Computed values

Q: What does EAM (force field) give for Cu6AgCo (#10) (remark: without LO-TO splitting)?
A: The highest optical phonon frequency at Γ is 272 cm-1.

Q: What does HSE06+D3 give for CSe2 (Pbcn)?
A: The mass density is 2.767 g cm⁻³, the mean nearest-neighbour (NN) spacing is 1.687 angstrom, the unit cell dimension a is 6.337 angstrom, the cell parameter along the b axis is 8.258 angstrom, the cell parameter along the c axis is 7.797 angstrom and the first-shell ⟨d⟩ at the Se site is 1.687 angstrom.

Q: What does optPBE-vdW give for CsZn4N2As (P4/mmm)?
A: The reflectance at 589 nm is 35.25 %, the index of refraction at 589 nm is 3.647, the Im(ñ) at 589 nm is 0.968, the index of refraction at 193 nm is 1.333 and the Im(ñ) at 193 nm is 1.561.

Task: estimate the HSE06+D3 result for ZrS2I2 (P-1) (+1% biaxial strain in the (001) plane).
Answer: calculated electronic band gap 2.14 eV

Q: What does r²SCAN+rVV10 give for ordered WSe1.5Te0.5 (#160)?
A: The calculated lowest direct bandgap is 1.181 eV.

Task: estimate the GAM result for MgGeS2 (P4/mmm).
Answer: Hill shear modulus 41.63 GPa, E_Hill 100.7 GPa, elastic modulus C11 116.0 GPa, elastic modulus C12 29.55 GPa and elastic modulus C13 27.98 GPa

Q: What does PET-OMAD-S (machine-learned potential) give for Al3Ga4Sb2As5 (#44)?
A: The Hill shear modulus is 33.91 GPa, the E_Hill is 85.32 GPa, the Voigt-Reuss-Hill Poisson ratio ν_VRH is 0.258, the Vickers hardness (empirical model) is 5.121 GPa, the polycrystalline P-wave velocity is 4.676 km s⁻¹ and the transverse sound velocity vt of the polycrystalline aggregate is 2.671 km s⁻¹.

Task: estimate the PET-OMat-S (machine-learned potential) result for RuCuCo10 (#8).
Answer: wavenumber of the lowest-lying optical phonon at the Brillouin zone centre (negative if imaginary) 107.8 cm-1

Q: What does PET-OMat-S (machine-learned potential) give for MnCoY (#51)?
A: The volume is 17.5 A^3/atom.

Q: What does r²SCAN give for Bi2Sn3Se6 (#162)?
A: The mean density of states in a window of roughly ±0.4 eV centred on EF is 0.108 states/eV per atom.

Q: What does RPA@r²SCAN give for AsSeBr (#156)?
A: The heat of formation is -0.31 eV atom⁻¹.

Task: estimate the r²SCAN result for PtPdFe2Te8 (#12) (under biaxial strain of -1% in the (001) plane) (remark: doubtful: the run may have ended in a false, metastable or unconverged electronic or spin state).
Answer: volume 24.8 A^3/atom